compound; symmetry; system; theory; result
La3CuAl3Si2; P-62m, hexagonal; -; DFT-r2SCAN; DOS near EF (about ±0.2 eV) 0.505 states/eV per atom
TiPdCuIn; F-43m, cubic; -; OFR2; "DOS near EF (about ±0.2 eV) 0.508 states/eV per atom; mean carrier speed at the Fermi energy 3.459 10⁵ m/s"
SnTe2 (tin ditelluride); R-3m, rhombohedral; -; SG4; "DOS near EF (about ±0.2 eV) 0.659 states/eV per atom; mean carrier speed at the Fermi energy 5.015 10⁵ m/s"
TiCu3; I4/mmm, tetragonal; on the lattice of TiAl3; DFT (LDA); "DOS near EF (about ±0.2 eV) 1.093 states/eV per atom; mean carrier speed at the Fermi energy 2.241 10⁵ m/s; largest local spin magnetic moment μ_spin 0.058 μB"